Formula & Space group & System & Functional & Remark & ⁶⁹Ga isotropic hyperfine coupling [MHz] & Ga-69 dipolar hyperfine constant A_dip (A∥ = A_iso + 2A_dip) [MHz] \\
\hline
wurtzite GaN & P63mc & Al on Ga's site next to Mg on Ga's site, charge 0, spin 1/2, about C1 symmetry, nucleus: Ga with 4 N at 1.91 to 1.96 Å, 1.91 Å from the atom with the most spin, the lower in isotropic coupling's size of 2 such & r2SCAN on HSE06 geometries & may not be the lowest state of this charge; not fully relaxed; the cell is far too small for this state; the isotropic part lacks core polarization; in a test radical the isotropic part was over 25% off the all-electron value & -26.8 & 1.04 \\
beta-gallium oxide & - & titanium-on-gallium substitution (Ti(Ga)), charge 0, spin 1/2, on the Ga site with 6 O at a mean 2.00 Å, about Cs symmetry, nucleus: Ga with 4 O at 1.83 to 1.87 Å, 3.32 Å from the atom with the most spin & HSE & the isotropic part lacks core polarization & 4.29 & 0.58 \\
zinc-blende GaAs & F-43m & As on Ga's site next to O on As's site, charge 0, spin 1/2, about C3v symmetry, nucleus: Ga with 4 As at 2.45 to 2.49 Å, 6.82 Å from the atom with the most spin, mean of 6 alike & PBEsol on HSE06 geometries & this charge is never the stable one; the cell is far too small for this state; the isotropic part lacks core polarization & 105 & 1.58 \\